Calculated properties

Within PBE+D3(BJ), BeAl [P-6m2] (at 8 GPa) is found to have a density of states within about 0.2 eV of the Fermi energy of 0.384 states/eV per atom.
W3Mo5 [Cmm2] was studied in PBEsol, where its density of states within about 0.2 eV of the Fermi energy equals 0.588 states/eV per atom.
Within rev-vdW-DF2, GeSi$_{2}$C$_{2}$ [R3m] (under 3 GPa pressure) is found to have a density of states within about 0.2 eV of the Fermi energy of 0.212 states/eV per atom.
rock-salt InN [Fm-3m] was studied in revPBE, where its density of states within about 0.2 eV of the Fermi energy equals 0.015 states/eV per atom.
Within PBE, a sheet of SnMoS$_{4}$ is found to have a density of states within about 0.2 eV of the Fermi energy of 0.377 states/eV per atom.
cadmium silicon arsenide [P3m1] was studied in RPBE, where its density of states within about 0.2 eV of the Fermi energy equals 0.360 states/eV per atom and its average electron speed at the Fermi level equals 3.835 10⁵ m/s.
Within rSCAN, rock-salt zirconium nitride [Fm$\bar{3}$m] is found to have a density of states within about 0.2 eV of the Fermi energy of 0.313 states/eV per atom and an average electron speed at the Fermi level of 10.75 10⁵ m/s.
NbPt$_{2}$S$_{2}$Te$_{4}$ [P3m1] (under biaxial strain of +2% in the (0001) plane, other dimensions fixed) was studied in r²SCAN, where its density of states within about 0.2 eV of the Fermi energy equals 0.584 states/eV per atom.
PdNi3Ag2Sn2 [Pm] was studied in revTPSS, where its density of states within about 0.2 eV of the Fermi energy equals 0.590 states/eV per atom.
MoGaAs [I4mm] (-1.6% equibiaxial strain in (110)) was studied in LDA, where its density of states within about 0.2 eV of the Fermi energy equals 0.212 states/eV per atom, its average electron speed at the Fermi level equals 3.578 10⁵ m/s, its total energy per atom referenced to zero strain equals 10.36 meV/atom and its average of the two in-plane principal stresses (tension taken as positive) equals -7.527 GPa.
Within PBEsol, PdPtSeTe [Pmm2] (remark: doubtful) is found to have a density of states within about 0.2 eV of the Fermi energy of 0.187 states/eV per atom.
Within LDA (VWN), AgZn [Fd$\bar{3}$m] (same cell size and shape as AgCd) is found to have a density of states within about 0.2 eV of the Fermi energy of 0.284 states/eV per atom and an average electron speed at the Fermi level of 12.96 10⁵ m/s.
Within PBE+D3(BJ), LiO$_{8}$ [C2/m] (-1% equibiaxial strain in (001)) is found to have a density of states within about 0.2 eV of the Fermi energy of 0.333 states/eV per atom, a total energy per atom referenced to zero strain of 1.071 meV/atom and an average of the two in-plane principal stresses (tension taken as positive) of -1.063 GPa.
Within r²SCAN, Zr$_{2}$AlC MAX phase [P6$_{3}$/mmc] (under biaxial strain of -3% in the (0001) plane, other dimensions fixed) is found to have a density of states within about 0.2 eV of the Fermi energy of 0.338 states/eV per atom, a total energy per atom referenced to zero strain of 35.33 meV/atom and an average of the two in-plane principal stresses (tension taken as positive) of -11.47 GPa.
Mn$_{6}$IrAu [P$\bar{6}$m2] was studied in r²SCAN (remark: doubtful), where its density of states within about 0.2 eV of the Fermi energy equals 0.491 states/eV per atom.
Within PBEsol, WNiSi$_{4}$ [R$\bar{3}$m] (under 2.5 GPa pressure) (remark: doubtful) is found to have a density of states within about 0.2 eV of the Fermi energy of 0.197 states/eV per atom.
α-tantalum was studied in PBEsol, where its density of states within about 0.2 eV of the Fermi energy equals 1.310 states/eV per atom and its average electron speed at the Fermi level equals 6.090 10⁵ m/s.
ordered TiGe$_{0.5}$Si$_{1.5}$ [C2] was studied in PBE, where its density of states within about 0.2 eV of the Fermi energy equals 0.377 states/eV per atom.
ordered Ta$_{0.5}$Nb$_{0.5}$Ru [P4/mmm] (under biaxial strain of +2.25% in the (001) plane, other dimensions fixed) was studied in PBEsol, where its density of states within about 0.2 eV of the Fermi energy equals 0.941 states/eV per atom and its average of the two in-plane principal stresses (tension taken as positive) equals 11.49 GPa.
Within TPSS, TiMoN$_{2}$ [P$\bar{3}$m1] (uniaxially strained by +3% along [1$\bar{1}$00]) is found to have a density of states within about 0.2 eV of the Fermi energy of 0.316 states/eV per atom and an average electron speed at the Fermi level of 3.349 10⁵ m/s.
Within PBE, ordered Zr$_{0.6}$Ti$_{0.4}$N [I4/mmm] is found to have a density of states within about 0.2 eV of the Fermi energy of 0.395 states/eV per atom.
Within PBE, B1 lanthanum monotelluride (-0.75% equibiaxial strain in (110)) is found to have a density of states within about 0.2 eV of the Fermi energy of 0.725 states/eV per atom and an average electron speed at the Fermi level of 6.130 10⁵ m/s.
Within r²SCAN, GeSc$_{2}$S$_{2}$Te$_{2}$ [R3m] (same cell size and shape as GeAs$_{2}$S$_{2}$Te$_{2}$) is found to have a density of states within about 0.2 eV of the Fermi energy of 0.582 states/eV per atom.
Within PW91, ZrTiNbN$_{3}$ [Imm2] (+1.6% equibiaxial strain in (001)) is found to have a density of states within about 0.2 eV of the Fermi energy of 0.425 states/eV per atom.